Computed values

amorphous SiO<sub>2</sub> with 4.1 OH per 100 Å² of surface, reaction [C2H3O2]* + Mo(C6H6)2 → [C2H3O2]Mo(C6H6)* + C6H6 at a full inhibitor layer of acetic acid (bound by AcOH + OH* → C2H3O2* + H2O; 3.4 per nm²), 1.45 nm² supercell; HSE06-D3(BJ)//r2SCAN+rVV10 (remark: not checked against measurements; from a constrained structure, not a true saddle; one patch of a glass that a learned potential made; the slab has a lower form); barrier height measured from the adsorbed state 2.23 eV